- MgTe (F-43m), (210) surface, ending in half a plane of Te over Mg, from the bulk band edges: r2SCAN+rVV10 valence band maximum below the vacuum level 6.74 eV
- Na3SbO4(10-1) (P2/c, No. 13), O termination above O and Na3Sb, from the bulk band edges: DFT (r2SCAN) valence band maximum below the vacuum level 5.49 eV
- C12H6KN4O2S(001) (P2_1/m, No. 11), H termination above H and C, from the bulk band edges: hybrid DFT (HSE06) valence band maximum below the vacuum level 4.15 eV
- rosiaite-type CaSb2O6(10-10), a half-occupied layer of CaO2 termination above Sb, from the bulk band edges: DFT (r2SCAN) valence band maximum below the vacuum level 7.59 eV
- Pd2P2O7(20-1) (C2/c, No. 15), O termination above O, a half-occupied layer of Pd, P and O, from the bulk band edges: hybrid DFT (HSE06) valence band maximum below the vacuum level 8.16 eV
- AgInTeSe (I212121), (110) surface, ending in AgInSe2 over AgInTe2, from the bulk band edges: r2SCAN+rVV10 valence band maximum below the vacuum level 5.46 eV
- BaGeF6 (R-3), (14-50) surface, ending in F (out of BaGeF2) over half a plane of F, half a plane of F, BaGeF (out of BaGeF2) and 2 F, from the bulk band edges: hybrid DFT (HSE06) valence band maximum below the vacuum level 10.93 eV
- Ag2ZnSiO4(011) (Pc, No. 7), a half-occupied layer of Ag termination above Ag and O, from the bulk band edges: DFT (r2SCAN) valence band maximum below the vacuum level 5.54 eV